Simulation summary

Calculations on Si(CH3)(OH)2–OH + H3PO4 (aqueous Si–O cleavage, low-k organosilicate cluster model) (3 extra explicit H2O, [etchant] = 1 M, associative pathway) with LC-ωPBE-D3(BJ)/SMD//B3LYP-D4 (remark: this method missed its lab check) yield a Gibbs energy change ΔG for forming the prereaction complex from the separated reactants at 25 °C of 16.6 kJ/mol, a ΔG at 25 °C from the separated reactants to the first transition state (Si–O bond formation with hydrogen transfer) of 74.9 kJ/mol, a ΔG(INT1, adduct) at 25 °C relative to separated reactants of 51.2 kJ/mol, a Gibbs free energy of the second intermediate (adduct) relative to the separated reactants at 25 °C of 60.5 kJ/mol and a G(product complex) − G(separated reactants) at 25 °C of 7.1 kJ/mol.
Calculations on polar orthorhombic (Pca21) HfO2 with Sc on 3.12% of the cation sites and Ta on 3.12% of the cation sites (zero pressure, single Hf30ScTaO64 SQS realization, uniform (no nucleation or domain walls) switching via Pbcm with through-plane O displacement past the cations) with r2SCAN+rVV10 yield a volume per cation at the transition state of 32.19 Å3 and a calculated electronic band gap (at the transition state) of 4.4 eV.
With DFT-LDA, we obtain for SrTiO3 (perovskite, 4 f.u.) with In-for-Ti substitution (×1) and interstitial H (×1) (lowest-energy configuration found, zero stress, space group P1, pseudocubic axes a ≤ b ≤ c, single-domain response at 0 K and constant strain) (remark: the same calculation in r2SCAN+rVV10 missed its lab check; functionals disagree over twofold along one direction; the cell is polar, so this may be a frozen ferroelectric's response; omits the quantum motion that keeps real SrTiO3 non-polar) an avg. static dielectric constant κ of 65.3, an εs along a of 55.2, a static permittivity in the b direction of 116 and a zero-frequency relative permittivity for E ∥ c of 24.3.
Calculations on an inhibitor layer of methanethiol (bound by MeSH → CH3S* + ½ H2) on clean Mo(110) (1.54 nm² supercell) with r2SCAN+rVV10 (remark: this method missed its lab check on layers' densities and losses; its electronic state is in doubt) yield a ΔE_rxn per added molecule, 5.2 → 6.5 nm⁻² of -1.87 eV, a ΔE_rxn per added molecule, 6.5 → 7.2 nm⁻² of -1.48 eV, a ΔE_rxn per added molecule, 7.2 → 7.8 nm⁻² of -1.24 eV and a ΔE_rxn per added molecule, 7.8 → 8.5 nm⁻² of 0.12 eV.
Calculations on a-Ta45Si30N25 (melted and then quenched) with r2SCAN on PBEsol geometries (remark: a learned potential made the glass) yield a Fermi-level density of states of 0.37 states/(eV atom).
Calculations on polar orthorhombic (Pca21) HfO2 ((001) film at 0% biaxial strain) with r2SCAN+rVV10 (remark: not checked against measurements) yield a mean static relative permittivity at constant strain of 20.9, an out-of-plane static relative permittivity of the film, strain-clamped of 21.3, an ε∞ (mean) of 4.73, a clamped static relative permittivity along a (long axis) of 18.7, a clamped static relative permittivity along b of 22.8 and a clamped static relative permittivity along the polar axis c of 21.3.
Calculations on Ru(Me-amd)(CO) adsorbed on Ru(10-15) (Me-amd: N,N'-dimethylacetamidinate) with rev-vdW-DF2 yield a net Bader charge of the adsorbate of -0.48 e, a Δφ on adsorption at 1.35 nm² per adsorbate of -0.81 eV and a largest harmonic frequency of the adsorbed species of 3075 1/cm.
Calculations on 4H-SiC:Al (P63mc, [Al] = 1.3×10²¹ cm⁻³, 2.78% of C sites) (periodic supercell, dopant charge state q = 0, k site next to 4 Si, undoped r2SCAN cell parameters, site point group 3m, SOC not included) with LAK on r2SCAN geometries (remark: not checked against measurements; another form is close in energy, and other methods may prefer it) yield a total spin moment per impurity of 1 Bohr magnetons, an on-site magnetic moment of aluminum of 0.15 Bohr magnetons and a moment carried by the atoms neighbouring aluminum of 0.21 Bohr magnetons.
With r2SCAN+rVV10, we obtain for polar orthorhombic (Pca21) Hf0.5Zr0.5O2 with Ge on 6.25% of the cation sites and uncompensated vacancies on 1.56% of the O sites (stress-free, one quasi-random Hf15Zr15Ge2O63 cell, single domain, axis 1 the long one and 3 along the polarization as counted from fluorite) (remark: not checked against measurements) an elastic stiffness C11 of 346 GPa, an elastic stiffness C22 of 369 GPa, an elastic stiffness C33 of 362 GPa, an elastic stiffness C23 of 121 GPa, an elastic stiffness C13 of 100 GPa and an elastic stiffness C12 of 130 GPa.
Calculations on a Cl atom (bonded to 3 W of the surface) of the adsorbed product of the step MoCl5 → MoCl4* + Cl* on clean W(110) (adsorbed at an areal density of 0.88/nm²) with PBEsol ΔSCF on r2SCAN+rVV10 geometries (remark: its lab check passed, but had no case like this; the product may have lower forms) yield a Cl 2p3/2 core-level binding energy (CLBE, Fermi-level reference, aligned to one measured peak) of 199.59 eV.
Calculations on one Na atom on free-standing monolayer 1H-TaS2 with two S vacancies, one in each face and as close as they can be (where it lands) with rev-vdW-DF2 (remark: the same calculation in r2SCAN+rVV10 missed its lab check) yield a distance from the sheet's mid-plane of 2.96 Å.
Calculations on the reaction Sn(hfac)* + 3 F* → Sn vacancy + SnF3(hfac)(g) at a top Sn atom (originally bonded to 6 F) on SnF4 (001) (1.65 nm² surface cell) with rev-vdW-DF2//r2SCAN+rVV10 (remark: not checked against measurements) yield a desorption energy of the volatile etch product of 3.05 eV.
With rev-vdW-DF2, we obtain for the surface-bound H atom on a slab of CoSi(100) with Co and Si in the top layer (hydrogen in the energetically favored site, area density 1.3 nm⁻²) a h_H above the clean-surface top atomic plane of 1.21 Å, a H–Co nearest-neighbour distance of 1.64 Å, a H–Si nearest-neighbour distance of 1.72 Å and a Bader net atomic charge Q(H) of -0.44 e.
Calculations on the gas-phase reaction TaCl2(NMe2)3 → TaCl2(NMe2)2 + NMe2 with PBE0-D3(BJ) yield a r(Ta-N), leaving ligand, reactant geometry of 2.005 Å, a total WMBO to the leaving ligand of 0.98, a relaxed bond stiffness (inverse compliance) of the bond being cleaved of 317 N/m, a Bader charge of the leaving ligand in the reactant of -0.46 e and an electronic dissociation energy to unrelaxed fragments of 388 kJ/mol.
Calculations on the etch step (*O)2SiF2 + CF4(g) → (*O)SiF3 + *OCF3 (CF4 breaking the Si-O back bond; once the site has reacted with 1 HF) on hydroxylated (101) face of α-cristobalite (SiO2) bearing 4.9 Q³ silanols per nm² (1.63 nm² surface cell) with RPBE//r2SCAN+rVV10 (remark: r2SCAN+rVV10 missed its lab check on barriers) yield a ΔE‡ relative to the adsorbed reactants of 3.54 eV, a barrier height relative to the separated reactants of 3.73 eV, a ΔE‡_rev of 2.48 eV and an overall energy barrier (largest rise from any state to a later one) of 3.73 eV.
Calculations on the formation of MoCl* and NH* from Mo(NH)Cl* on the Mo/N-terminated (001) facet of β-phase Mo2N with harmonic transition-state theory on RPBE//rev-vdW-DF2 yield a log10 of the forward rate coefficient in s⁻¹ at 200 °C of 0.8, a log10 of the forward rate coefficient in s⁻¹ at 300 °C of 3.0, a log10 of the forward rate coefficient in s⁻¹ at 400 °C of 4.6 and a log10 of the reverse rate constant in s⁻¹ at 300 °C, per site at unit coverages of 6.4.
Calculations on the second transition state in the aqueous cleavage of the Ge-H bond of GeH(GeH3)F-H (a cluster model of germanium) by HF (3 further explicit waters, etchant at 1 mol/L, associative path; at this point: Ge-H breaks and H transfer) with B3LYP-D4/C-PCM yield a length of the Ge–H bond to the leaving group of 1.848 Å and a magnitude of the imaginary frequency ν‡ of 1023 1/cm.
With r2SCAN ΔSCF, we obtain for the nearest metal to an H on metal at an O vacancy holding one H (charge -1; with two electrons trapped on metals) in amorphous In-Ga-Zn oxide (In:Ga:Zn = 1:3:2) (remark: not checked against measurements; a learned potential made the glass; some sites may ionize in a larger cell; some sites aren't minima in HSE06; some sites include a lasting rearrangement of the glass; most sites are probably less stable than at charge +1) a 1σ of the Zn 2p CLS (N = 6 sites with Zn as that atom) of 0.23 eV.
With LAK + defect scattering theory, we obtain for Cl on Si's site in ZrSi2 [Cmcm] (the 4c Si site whose nearest neighbor is Si at 2.39 Å) (remark: not checked against measurements) an orientationally averaged specific residual resistivity (dilute limit) of 28.7 μΩ cm per at.%.
Calculations on zinc blende AlN with Nd on 25% of the cation sites (stress-free, one quasi-random Al36Nd12N48 cell) with GGA-PBEsol (remark: not checked against measurements) yield a lattice parameter a of 4.629 Å.
With transition-state theory on r2SCAN+rVV10 (no better than guessing on published processes), we obtain for the initial uptake of RuO4 after the inhibitor butylamine (100 Pa; a full layer wherever it stays) on adsorbate-free TiN(100) versus a-Si3N4 with coverages of 4.3 NH2 nm⁻² and 4.3 NH nm⁻² (P_prec = 10 Pa) (remark: this method missed its lab check on sticking probabilities; first steps on ideal surfaces, not a film's selectivity; one patch of a glass that a learned potential made; the slab has a lower form; this approach missed its lab check on selectivity; uptake on Si3N4 may be too low; uptake on TiN(100) is rough) a log10(rate on TiN(100) / rate on Si3N4) at 250 °C of 1.0.
With r2SCAN on HSE06 geometries, we obtain for a Zn atom occupying an In lattice site paired with H at an interstitial site in bixbyite indium sesquioxide (charge +1, spin 1/2, on the In site with 6 O at a mean 2.19 Å, about C1 symmetry, nucleus: O with 4 In at 2.14 to 2.29 Å, 2.66 Å from the atom with the most spin) a ¹⁷O CQ of -1.45 MHz and a N↑ − N↓ in the atom's Voronoi cell of 0.125 electrons.
With PBEsol on r2SCAN geometries, we obtain for Ag at an interstitial site in zirconium (Zr) [P63/mmc] (remark: not checked against measurements) a solution energy of Ag relative to bulk Ag of 2.31 eV.
With CCSD(T)//ωB97X-D3(BJ), we obtain for the gas-phase ion-pair formation e⁻ + GeCl2 → GeCl⁺ + Cl⁻ + e⁻ (remark: not checked against measurements) a thermodynamic threshold (T = 0 K) of 7.87 eV.